Simulation summary

elementary step Si2H6* → SiH3SiH2* + H* on the Si termination of TaSi2(10-12) at 9.2 nm⁻² Cl precoverage, A = 1.53 nm² by rev-vdW-DF2 (remark: this method missed its lab check on clean surfaces' barriers; the surface itself rearranges; the layer rearranges into a higher form than its reference, and a lower one may exist; the layer has a lower arrangement that the search missed; counts from the reactant's rearranged layer; the top may be too high, as its layer is in a higher form than the reactant's; may include a further rebuilding of the surface; the layer is metastable; no saddle was found on the path) => height of the proposed path's energy maximum above the individually adsorbed products 0.80 eV
the reaction Si3H8* → SiH3SiH2SiH2* + H* on Ni/Si-terminated NiSi(111) precovered with 1.9 dmap per nm², 1.54 nm² cell, dmap: 1-dimethylamino-2-propoxide by RPBE//rev-vdW-DF2 (remark: the layer rearranges into a lower form than its reference; the layer has a lower arrangement that the search missed; getting through the layer probably has a higher barrier; no saddle, as the path falls straight to the products) => height of the proposed path's energy maximum above the individually adsorbed products 1.82 eV
the reaction O3* → O2* + O* on Ir(111) precovered with 1.2 (EtCp) per nm², 1.61 nm² cell by RPBE//rev-vdW-DF2 (remark: no saddle, as the path falls straight to the products) => height of the proposed path's energy maximum above the individually adsorbed products 2.00 eV, highest energy on the proposed pathway, relative to the vapour-phase reactant -1.85 eV
reaction SiH2I2* → SiH2I* + I* on Si-terminated C54-TiSi2(111) precovered with 3.9 (Cp) per nm², A = 1.82 nm² by RPBE//rev-vdW-DF2 (remark: the surface itself rearranges; the layer has a lower arrangement that the search missed; the barrier may be far too high, as the top wasn't joined to the reactant; no saddle, as the path falls straight to the products) => height of the proposed path's energy maximum above the individually adsorbed products 1.31 eV
elementary step SiH4* → SiH3* + H* on the Si termination of CoSi2(111) at 5.4 nm⁻² Co precoverage, A = 1.12 nm² by RPBE//rev-vdW-DF2 (remark: no saddle was found on the path) => height of the proposed path's energy maximum above the individually adsorbed products 0.88 eV, highest energy on the proposed pathway, relative to the vapour-phase reactant -1.05 eV